Simulation summary

Calculations on SiO$_{2}$ (P3$_{1}$21, #152) (α-quartz phase, tensile loading in the [2-1-10] direction, remaining stresses relaxed to zero) with r²SCAN yield a [01-10] lateral strain at a longitudinal tensile strain of 30% of -0.8 % and a [01-10] lateral strain at a longitudinal tensile strain of 32.5% of -0.7 %.